Relaxed structures from a DFT study of the aqueous cleavage of the Ga-O bond of Ga(OH)2(H2O)-OZn(OH)(H2O)2 (a cluster model of an oxide of In, Ga, Zn or Sn, such as IGZO or ITO) by HCl; 3 further explicit waters, its parts already together

They can include metastable forms and fragments. Learned potentials proposed many of the starting structures.

An intermediate (1 Cl, 1 Ga, 16 H, 10 O and 1 Zn atoms, singlet), relaxed in B3LYP-D4 in a continuum of water:
29
pbc="F F F"
O 0.897 1.569 0.585
Zn 1.167 -0.55 0.296
O 1.83 -0.241 -1.701
O 1.848 -2.625 0.187
O -0.696 -0.966 -0.412
Ga -1.769 0.36 -1.383
O -1.666 1.604 0.055
O -3.275 -0.732 -1.531
O -0.451 0.434 -2.729
Cl -3.046 2.215 -2.681
O -1.787 0.474 2.483
O 0.497 -0.913 2.293
O 3.191 -0.193 1
H 1.39 2.082 -0.073
H 1.008 0.09 -2.192
H 2.493 0.462 -1.777
H 1.189 -3.25 0.529
H 2 -2.902 -0.731
H -2.142 2.418 -0.167
H -3.965 -0.236 -1.996
H 3.254 0.525 1.651
H -0.606 1.188 -3.315
H -1.224 -1.394 0.276
H -2.568 -0.097 2.53
H -1.831 0.91 1.587
H -0.36 -0.417 2.434
H 1.11 -0.582 2.967
H 3.589 -0.966 1.432
H -0.075 1.734 0.385

An intermediate (1 Cl, 1 Ga, 16 H, 10 O and 1 Zn atoms, singlet), relaxed in B3LYP-D4 in a continuum of water:
29
pbc="F F F"
O -1.573 -1.645 -0.241
Zn -1.635 0.404 -0.247
O -0.693 1.188 -1.867
O -2.283 1.228 1.373
O 0.454 0.364 0.628
Ga 2.006 -0.989 -0.284
O 3.17 -0.1 0.882
O 1.547 -0.034 -1.835
O 0.839 -2.3 0.38
Cl 3.548 -2.461 -1.276
O 2.212 2.414 0.835
O -3.469 0.308 -1.426
O -0.633 0.061 3.051
H -1.815 -2.041 -1.093
H 0.209 0.708 -1.952
H -1.166 1.05 -2.703
H -3.247 1.171 1.439
H -1.394 0.477 2.538
H 4.087 -0.364 0.716
H 1.916 -0.434 -2.636
H 0.244 0.146 1.578
H 1.129 -3.185 0.115
H 0.884 1.257 0.662
H 2.428 2.858 0.001
H 2.771 1.592 0.847
H -4.236 -0.009 -0.921
H -3.746 1.164 -1.793
H -0.916 -0.845 3.247
H -0.637 -1.984 -0.019

An intermediate (1 Cl, 1 Ga, 16 H, 10 O and 1 Zn atoms, singlet), relaxed in B3LYP-D4 in a continuum of water:
29
pbc="F F F"
O -1.321 -1.616 -0.196
Zn -1.283 0.514 -0.155
O -0.448 0.489 -2.08
O -2.043 0.593 1.669
O 0.9 0.363 0.616
Ga 2.415 -1.009 -0.291
O 3.542 -0.355 1.037
O 2.089 0.069 -1.795
O 1.145 -2.311 0.172
Cl 3.941 -2.49 -1.34
O -0.86 2.674 -0.244
O -3.211 0.686 -1.188
O 0.025 -0.114 3.036
H -0.374 -1.95 -0.055
H 0.551 0.311 -2.032
H -0.817 -0.237 -2.606
H -2.314 1.493 1.9
H -0.865 0.142 2.602
H 4.418 -0.757 0.945
H 2.551 -0.277 -2.573
H 0.723 0.141 1.584
H 1.404 -3.178 -0.173
H 1.252 1.267 0.618
H -1.367 3.198 0.397
H -1.042 3.08 -1.106
H -3.922 0.987 -0.6
H -3.217 1.309 -1.933
H -0.041 -1.059 3.24
H -1.835 -1.962 0.55

The products' complex (1 Cl, 1 Ga, 16 H, 10 O and 1 Zn atoms, singlet), relaxed in B3LYP-D4 in a continuum of water:
29
pbc="F F F"
O -1.088 -1.73 0.437
Zn -1.25 0.323 0.592
O -0.014 1.571 -0.551
O -2.467 1.239 1.795
O 0.288 0.174 2.084
Ga 2.428 -1.085 -0.669
O 2.663 -0.116 0.895
O 1.504 -0.074 -1.948
O 1.343 -2.489 -0.128
Cl 4.36 -1.786 -1.528
O -0.839 -0.979 -2.954
O -2.497 0.157 -1.177
O -0.687 2.494 3.27
H -1.658 -2.103 -0.253
H 0.58 2.076 0.027
H 0.591 1.017 -1.131
H -3.144 1.736 1.315
H -1.463 2.106 2.757
H 3.128 0.72 0.743
H 2.079 0.338 -2.611
H 0.221 0.999 2.614
H 1.305 -3.206 -0.779
H 1.203 0.137 1.687
H -0.862 -1.945 -2.882
H 0.056 -0.713 -2.615
H -2.765 1.023 -1.521
H -1.934 -0.256 -1.892
H -0.929 2.417 4.205
H -0.151 -2.045 0.216

The reactants' complex (1 Cl, 1 Ga, 16 H, 10 O and 1 Zn atoms, singlet), relaxed in B3LYP-D4 in a continuum of water:
29
pbc="F F F"
O -1.817 1.119 0.975
Zn -0.465 -0.541 0.946
O -0.099 -0.52 3.072
O 0.855 -2.202 0.74
O 1.098 0.8 0.666
Ga 1.093 1.906 -0.863
O -0.459 2.872 -0.519
O 2.557 3.009 -1.027
O 0.907 0.647 -2.24
Cl -4.049 -0.4 -0.628
O -2.162 -1.791 1.429
O -0.96 -0.906 -1.123
O 2.203 -1.643 -1.527
H -1.415 1.84 0.41
H -0.905 -0.636 3.601
H 0.292 0.314 3.381
H 1.412 -2.04 -0.074
H 1.48 -2.28 1.477
H -0.891 3.203 -1.32
H 3.321 2.532 -1.384
H 3.139 -1.444 -1.38
H 0.957 1.008 -3.137
H 1.946 0.35 0.793
H -1.996 -2.725 1.223
H -2.901 -1.518 0.83
H -1.903 -0.671 -1.259
H -0.412 -0.326 -1.712
H 1.804 -0.792 -1.848
H -2.631 0.837 0.499
